Simulation summary

According to r²SCAN+rVV10 on rev-vdW-DF2 geometries, an ordered monolayer of the alkyne C20H38 (C-H* + R-C≡CH → C-CH=CHR*, R = octadecyl) on diamond(111), with one H on each top C atom (3.65 molecules per nm², 1 per cell) (remark: not checked against measurements) has a reaction energy per molecule (from the uncoated surface and the gas, negative if favourable) of -2.72 eV.
At the r²SCAN on r²SCAN+rVV10 geometries level, the reaction Si-N + HBr → Si-Br + H-N of one molecule with one Si-N bond in Hf$_{2}$Si$_{2}$O$_{5}$N$_{2}$ in non-crystalline form (at one 1.78 Å bond picked for a low product and as typical, with the attacked Si bonded to 3 O and 1 N, and the leaving N to 3 Si at angles of 116° and 120° to the bond) (remark: not checked against measurements; a learned potential made the glass; other bonds change too; the search is unsure in glasses with a metal) shows an energy of the molecule beside the bond before it reacts (relative to the free gas and the empty glass) of 2.93 eV.
At the DD-r²SCAN level, the Pt$_\text{Al}$ defect in wurtzite aluminum nitride (P6$_{3}$mc) (spin-polarized, total moment 2 μB at charge state +1 and 3 μB at charge state 0) (remark: such values missed their lab check) shows a vertical emission energy if radiative (electron capture at charge +1) of 3.81 eV, a vertical photoionization energy (electron release from charge 0) of 5.43 eV, a vertical emission energy if radiative (hole capture at charge 0) of 1.22 eV and a vertical photoionization energy (hole release from charge +1) of 2.83 eV.
At the HISS level, F on O's site in amorphous In-Ga-Zn oxide (In:Ga:Zn = 2:1:1) (remark: a learned potential made the glass; not checked against measurements; a lower hop is often missed; one hop doesn't show how mobile it is) shows a standard deviation over sites of the lowest single-hop barrier (charge +1, F moves to another place) of 0.70 eV.